Simulation summary

formula	case	theory	remark	initial-state chemical shift of the O 1s binding energy from its mean in the defect-free film [eV]	initial-state chemical shift of the O 1s XPS binding energy from the same atom's defect-free value [eV]
amorphous InGaZnO4 of low density (5.24 g/cm³)	O atom (neighbours Ga at 1.87 Å (which has 4 O), In at 2.03 Å (5 O), In at 2.19 Å (5 O); 2.39 Å from the defect) at an O vacancy (charge +2; the missing O was bonded to 1 In and 2 Zn; nearest metals Zn at 2.2 Å, In at 2.4 Å, Zn at 3.0 Å, Ga at 3.1 Å and Ga at 3.2 Å)	r²SCAN	not checked against measurements; a learned potential made the glass; without the cell's charged background, about 0.2 eV higher per unit of positive charge; with the core hole its sign may differ	0.90	1.02